## MoMnAs, (110) thin film, about 8 Å thick (on the ordered crystal's own axes)
PBEsol results
cell parameter a: 3.946 angstrom
b: 5.580 angstrom
average distance from each atom to its closest neighbor: 2.351 angstrom
z_max − z_min of the atomic positions: 5.994 angstrom

## Al2PSb (R-3m)
r2SCAN results
cell parameter a: 3.705 angstrom
cell length c: 19.71 angstrom
ρ: 4.394 g/cm³
average distance from each atom to its closest neighbor: 2.624 angstrom
average bond length from P to its 6 closest atoms: 2.543 angstrom

## K2TlInO4 (P2/m), zinc on the indium site, 1 in 4
r2SCAN results
cell parameter a: 5.777 angstrom
b: 3.388 angstrom
cell length c: 6.382 angstrom
avg. dopant–NN distance (6 neighbors): 2.184 angstrom
relative variation of the volume per atom: -1.153 %

## SrZnO2 (R-3m)
HSE06 results
cell parameter a: 3.828 angstrom
cell length c: 18.02 angstrom
ρ: 4.032 g/cm³
average distance from each atom to its closest neighbor: 1.950 angstrom
average bond length from Zn to its 2 closest atoms: 1.754 angstrom

## SrLa2Ag (P4mm)
r2SCAN results
cell parameter a: 3.837 angstrom
cell length c: 9.566 angstrom

## La2Ir4Ge3Si (C222)
r2SCAN results
cell parameter a: 6.035 angstrom
b: 6.041 angstrom
cell length c: 10.13 angstrom

## Cu2Al3 (C2/m)
r2SCAN results
cell parameter a: 4.669 angstrom
b: 13.19 angstrom
cell length c: 2.796 angstrom
ρ: 5.015 g/cm³
average distance from each atom to its closest neighbor: 2.531 angstrom
average bond length from Cu to its 12 closest atoms: 2.660 angstrom

## PtAg3 (Pm-3m), indium on the silver site, 1 in 24
r2SCAN results
cell parameter a: 4.058 angstrom
avg. dopant–NN distance (12 neighbors): 2.878 angstrom
relative variation of the volume per atom: 0.422 %